At the DFT-HSE06 level, a V_O–H complex near the Ge(001)/HfO2 interface (0.4 Å into the amorphous HfO2 from interface 1, the upper (001) face of Ge against HfO2) (remark: one site in one model; a metastable level; the passivant doesn't stay bonded at the defect; includes a wider rearrangement of the stack; this method missed its lab check) shows a thermodynamic transition level ε(0/-1) relative to the Ge valence band maximum of 0.05 eV.

At the HISS level, a regular Ge-Ge bond with added NH near the interface of nitrided GeO2 on Ge(001) (1.1 Å into the Ge from interface 2) (remark: one site in one model; one charge is only metastable; a lower structure may be missing; the defect moves or rebonds away from this site; a nearby site is lower; a lower state of another sort isn't counted; the same calculation in HSE06 missed its lab check) shows a thermodynamic transition level ε(+1/0) relative to the Ge valence band maximum of -1.13 eV.

According to HISS, a Si vacancy near the interface of pseudomorphic Ge on Si(001) (0.7 Å into the Si from interface 1, at a site bonded to 2 Ge + 2 Si) (remark: one site in one model; a nearby site is lower; a lower state of another sort isn't counted; the same calculation in HSE06 missed its lab check) has a thermodynamic transition level ε(-1/-2) relative to the Ge valence band maximum of 0.36 eV.

At the TASK level, interstitial O near the interface of Al2O3 on Ge(001) (0.6 Å into the Ge from interface 2, the lower (001) face of Ge against Al2O3, bonded to 2 Ge at charge 0, bonded to 1 Al + 2 Ge at charge -2) (remark: one site in one model; not converged with the cell's size; the same calculation in HSE06 missed its lab check) shows a thermodynamic transition level ε(0/-2) relative to the Ge valence band maximum of 0.71 eV.